Simulation summary

crystal; space group; system; functional; remark; ω_max(Γ) [1/cm]
V2TaC2; R-3m; -; DFT-PBEsol; without LO-TO splitting; 654
A15 W; -; +1.5% (001) biaxial strain, out-of-plane dimension fixed; PET-OMat-S (machine-learned potential); without LO-TO splitting; 224
NH4At; Imm2; -2% (001) biaxial strain; N12; without LO-TO splitting; 3356
CdTlFBr2; P21/m; +1% (001) biaxial strain; r2SCAN+rVV10; without LO-TO splitting; 333
HfMgN2; I41/amd; -; SG4; without LO-TO splitting; 564
MoNb7W4; I4/mmm; -; DFT-HSE06; without LO-TO splitting; 250
PbBaF4; P4/mmm; -; SG4; without LO-TO splitting; 321
BCl3; P63/m; at 1 GPa; PET-OMat-S+D3(BJ) (machine-learned potential); without LO-TO splitting; 922
Al4AgCuIr2; C222; -; DFT-r2SCAN; without LO-TO splitting; 482
L12 Ni3Mn; Pm-3m; under uniaxial strain of +2% in the [001] direction; HISS; "doubtful: the run may have ended in a false, metastable or unconverged electronic or spin state; without LO-TO splitting"; 300
CdCa4; I4/m; -; DFT-r2SCAN; without LO-TO splitting; 168
MoWSi2C4; P3m1; under uniaxial strain of +2% in the [0001] direction; DFT-r2SCAN; without LO-TO splitting; 794
MoHf2; Cmcm; +2% uniaxial deformation along [010], cell otherwise fixed; MACE-MPA-0 (machine-learned potential); without LO-TO splitting; 146
MgLaZn; P-62m; -; PET-OMat-S (machine-learned potential); without LO-TO splitting; 229
Ga2Au2Ba; I4/mmm; under uniaxial strain of +1.5% in the [001] direction; DFT-r2SCAN; without LO-TO splitting; 161
Ga7AlN5As3; P3m1; -; SevenNet-0 (machine-learned potential); without LO-TO splitting; 469